First-principles data

crystal  space group  system  functional  remark  result
SnSiO$_{4}$  C2, No. 5  pressure: 3 GPa  DFT-PBE  doubtful  hole mass (harmonic mean over directions) 5.865 m_e
ZrHf$_{3}$O$_{8}$  P$\bar{4}$m2, No. 115  biaxially strained by +2% in the (110) plane  DFT-PBEsol  doubtful  hole mass (harmonic mean over directions) 1.241 m_e
LaSO  Cmce, No. 64  ε_[100] = +0.75%, uniaxial  DFT-PBEsol  doubtful  hole mass (harmonic mean over directions) 0.855 m_e
Al$_{2}$GaLuO$_{6}$  R3, No. 146  -  SCAN  doubtful  hole mass (harmonic mean over directions) 2.180 m_e
Ge2STe  Cm  -  DFT-PBEsol  -  hole mass (harmonic mean over directions) 0.089 m_e
SnC8Si  P1  P1 order with 80% unlike pairs  GFN1-xTB (tight binding)  doubtful  hole mass (harmonic mean over directions) 1.089 m_e
GeSi7  R3m  +0.8% biaxial strain in the (0001) plane  DFT-PBEsol  -  hole mass (harmonic mean over directions) 0.210 m_e; energy relative to the unstrained cell 1.693 meV/atom; mean in-plane stress, positive in tension 1.634 GPa
Ge$_{2}$SbScTe$_{5}$  P3m1, No. 156  ε_[1$\bar{1}$00] = +2%, uniaxial  DFT-PBEsol  -  hole mass (harmonic mean over directions) 0.144 m_e